We ran HSE06 on CO substituting for S in freestanding monolayer 2H-MoS2 and found that its stable defect charge q (EF = midgap) is 0.00 e, its most positive stable charge state is 0.00 e and its stable charge state, min. is -1 e.
When free-standing 2H-WSe2 ML with Zr at one W site and an H atom adsorbed beside it is calculated with rev-vdW-DF2, the stable defect charge q (EF = midgap) is -1 e.